First-principles data

compound	system	theory	remark	result
4H-SiC:Al (P63mc, [Al] = 1.3×10²¹ cm⁻³, 2.78% of Si sites)	neutral impurity under periodic boundary conditions, hexagonal-layer site surrounded by 4 C, site-symmetry group 3m, cell held at the undoped r2SCAN lattice, without spin-orbit coupling	TASK on r2SCAN geometries	not checked against measurements; another form is close in energy, and other methods may prefer it	distance of the Fermi level below the top of the valence band when as many holes are added to the undoped host's rigid bands 0.204 eV; DOS(E_F) of the pristine host under equivalent rigid-band hole doping 9.8e+21 per eV per cm³
heavily doped GaAs (F-43m) with 3.7% substitution of As by C ([C] = 8.1×10²⁰ cm⁻³)	non-SOC calculation, ordered array of neutral impurities, host at its undoped r2SCAN lattice constants	LAK on r2SCAN geometries	not checked against measurements	distance of the Fermi level below the top of the valence band when as many holes are added to the undoped host's rigid bands 0.247 eV; DOS(E_F) of the pristine host under equivalent rigid-band hole doping 5.2e+21 per eV per cm³
2H-MoS2:Nb (P63/mmc, [Nb] = 7.7×10²⁰ cm⁻³, 4.17% of Mo sites)	bulk layered compound, periodic impurities in the neutral charge state, lattice vectors from r2SCAN+rVV10 before doping, SOC off	TASK on r2SCAN+rVV10 geometries	not checked against measurements	E_VBM − E_F 0.372 eV; ε_c − ε_F 1.542 eV
Si3Ge (P-4m2) with Al on 4.17% of the Si sites (1.5×10²¹ cm⁻³)	ordered alloy, periodic array of neutral dopants, site beside 2 Si and 2 Ge, at the undoped r2SCAN lattice, site symmetry mm2, no spin-orbit coupling	LAK on r2SCAN geometries	not checked against measurements; another form is close in energy, and other methods may prefer it	E_VBM − E_F 0.379 eV; ε_c − ε_F 1.208 eV
Si (Fd-3m) with In on 1.56% of the Si sites (7.7×10²⁰ cm⁻³)	periodic array of neutral dopants, at the undoped r2SCAN lattice, no spin-orbit coupling	r²SCAN	not checked against measurements	distance of the Fermi level below the top of the valence band when as many holes are added to the undoped host's rigid bands 0.257 eV; DOS(E_F) of the pristine host under equivalent rigid-band hole doping 4.7e+21 per eV per cm³
2H-WSe2:As (P63/mmc, [As] = 3.2×10²⁰ cm⁻³, 1% of Se sites)	bulk layered compound, periodic impurities in the neutral charge state, lattice vectors from r2SCAN+rVV10 before doping, SOC off	TASK on r2SCAN+rVV10 geometries	not checked against measurements; the sampled k-points may miss some valleys	depth of the Fermi level below the VBM (pristine host, same hole density, compensating jellium) 0.210 eV
2H-MoS2:Ta (P63/mmc, [Ta] = 7.7×10²⁰ cm⁻³, 4.17% of Mo sites)	bulk layered compound, periodic impurities in the neutral charge state, lattice vectors from r2SCAN+rVV10 before doping, SOC off	LAK on r2SCAN+rVV10 geometries	not checked against measurements	distance of the Fermi level below the top of the valence band when as many holes are added to the undoped host's rigid bands 0.386 eV; DOS(E_F) of the pristine host under equivalent rigid-band hole doping 3.3e+21 per eV per cm³
c-Si (Fd-3m) at a substitutional In doping level of 2.3×10²⁰ cm⁻³ (atomic fraction 0.463%)	non-SOC calculation, ordered array of neutral impurities, host at its undoped r2SCAN lattice constants	r²SCAN	not checked against measurements	depth of the Fermi level below the VBM (pristine host, same hole density, compensating jellium) 0.118 eV
heavily doped InP (F-43m) with 3.7% substitution of P by C ([C] = 7.3×10²⁰ cm⁻³)	ordered neutral dopants, r2SCAN+rVV10 lattice parameters of the pristine host, spin-orbit coupling neglected	TASK on r2SCAN geometries	not checked against measurements	distance of the Fermi level below the top of the valence band when as many holes are added to the undoped host's rigid bands 0.205 eV; DOS(E_F) of the pristine host under equivalent rigid-band hole doping 5.5e+21 per eV per cm³
heavily doped SiGe (F-43m) with 1.56% substitution of Si by Al ([Al] = 3.7×10²⁰ cm⁻³)	chemically ordered alloy, periodic neutral impurities, r2SCAN lattice of the undoped host, spin-orbit coupling neglected	r²SCAN	not checked against measurements	depth of the Fermi level below the VBM (pristine host, same hole density, compensating jellium) 0.190 eV
heavily doped GaAs (F-43m) with 3.7% substitution of Ga by Mg ([Mg] = 8.1×10²⁰ cm⁻³)	non-SOC calculation, ordered array of neutral impurities, host at its undoped r2SCAN lattice constants	TASK on r2SCAN geometries	not checked against measurements	distance of the Fermi level below the top of the valence band when as many holes are added to the undoped host's rigid bands 0.263 eV; DOS(E_F) of the pristine host under equivalent rigid-band hole doping 4.9e+21 per eV per cm³
diamond-cubic Si (Fd-3m) with 3.12% of its atoms replaced by Al (1.5×10²¹ cm⁻³)	non-SOC calculation, ordered array of neutral impurities, host at its undoped r2SCAN lattice constants	r²SCAN	not checked against measurements	E_VBM − E_F 0.353 eV; ε_c − ε_F 1.034 eV
P-4m2 phase of Si3Ge with gallium substituted for 6.25% of its germanium atoms (7.5×10²⁰ dopants per cm³)	chemically ordered alloy, periodic neutral impurities, r2SCAN lattice of the undoped host, spin-orbit coupling neglected	r²SCAN	not checked against measurements	E_VBM − E_F 0.276 eV; ε_c − ε_F 0.792 eV
GaAs (F-43m) with C on 1.56% of the As sites (3.4×10²⁰ cm⁻³)	periodic array of neutral dopants, at the undoped r2SCAN lattice, no spin-orbit coupling	r²SCAN	not checked against measurements	E_VBM − E_F 0.138 eV; ε_c − ε_F 0.983 eV
3C-SiC (space group F-43m) doped with 3.0×10²¹ cm⁻³ B occupying 6.25% of the C sites	non-SOC calculation, ordered array of neutral impurities, host at its undoped r2SCAN lattice constants	LAK on r2SCAN geometries	not checked against measurements; the Fermi level is uncertain	E_VBM − E_F 0.195 eV; ε_c − ε_F 1.982 eV
c-Ge (Fd-3m) at a substitutional Ga doping level of 8.1×10²⁰ cm⁻³ (atomic fraction 1.85%)	non-SOC calculation, ordered array of neutral impurities, host at its undoped r2SCAN lattice constants, conduction band edge defined at L	r²SCAN	not checked against measurements	depth of the Fermi level below the VBM (pristine host, same hole density, compensating jellium) 0.363 eV
Cd-substituted GaAs (F-43m, Ga-site dopant fraction 6.25%, dopant concentration 1.4×10²¹ cm⁻³)	non-SOC calculation, ordered array of neutral impurities, host at its undoped r2SCAN lattice constants	TASK on r2SCAN geometries	not checked against measurements	E_VBM − E_F 0.318 eV; ε_c − ε_F 1.808 eV
heavily doped InP (F-43m) with 3.7% substitution of P by Si ([Si] = 7.3×10²⁰ cm⁻³)	ordered neutral dopants, r2SCAN+rVV10 lattice parameters of the pristine host, spin-orbit coupling neglected	HSE06 on r2SCAN geometries	not checked against measurements	E_VBM − E_F 0.204 eV; ε_c − ε_F 1.452 eV
heavily doped SiGe (F-43m) with 3.12% substitution of Si by Al ([Al] = 7.3×10²⁰ cm⁻³)	chemically ordered alloy, periodic neutral impurities, r2SCAN lattice of the undoped host, spin-orbit coupling neglected	TASK on r2SCAN geometries	not checked against measurements	distance of the Fermi level below the top of the valence band when as many holes are added to the undoped host's rigid bands 0.329 eV; DOS(E_F) of the pristine host under equivalent rigid-band hole doping 3.6e+21 per eV per cm³
2H-MoS2 (P63/mmc) with V on 12.5% of the Mo sites (2.3×10²¹ cm⁻³)	bulk layered crystal, periodic array of neutral dopants, at the undoped r2SCAN+rVV10 lattice, no spin-orbit coupling	TASK on r2SCAN+rVV10 geometries	not checked against measurements	distance of the Fermi level below the top of the valence band when as many holes are added to the undoped host's rigid bands 0.741 eV; DOS(E_F) of the pristine host under equivalent rigid-band hole doping 8.1e+21 per eV per cm³
Si-substituted GaAs (F-43m, As-site dopant fraction 6.25%, dopant concentration 1.4×10²¹ cm⁻³)	non-SOC calculation, ordered array of neutral impurities, host at its undoped r2SCAN lattice constants	HSE06 on r2SCAN geometries	not checked against measurements	distance of the Fermi level below the top of the valence band when as many holes are added to the undoped host's rigid bands 0.354 eV; DOS(E_F) of the pristine host under equivalent rigid-band hole doping 6.2e+21 per eV per cm³
3C-SiC (F-43m) with In on 6.25% of the Si sites (3.0×10²¹ cm⁻³)	periodic array of neutral dopants, at the undoped r2SCAN lattice, no spin-orbit coupling	TASK on r2SCAN geometries	not checked against measurements	distance of the Fermi level below the top of the valence band when as many holes are added to the undoped host's rigid bands 0.274 eV; DOS(E_F) of the pristine host under equivalent rigid-band hole doping 1.5e+22 per eV per cm³
heavily doped InP (F-43m) with 3.7% substitution of In by Be ([Be] = 7.3×10²⁰ cm⁻³)	ordered neutral dopants, r2SCAN+rVV10 lattice parameters of the pristine host, spin-orbit coupling neglected	LAK on r2SCAN geometries	not checked against measurements	E_VBM − E_F 0.177 eV; ε_c − ε_F 1.777 eV
c-Ge (Fd-3m) at a substitutional Ga doping level of 6.8×10²⁰ cm⁻³ (atomic fraction 1.56%)	non-SOC calculation, ordered array of neutral impurities, host at its undoped r2SCAN lattice constants, conduction band edge defined at L	LAK on r2SCAN geometries	not checked against measurements	E_VBM − E_F 0.316 eV; ε_c − ε_F 1.036 eV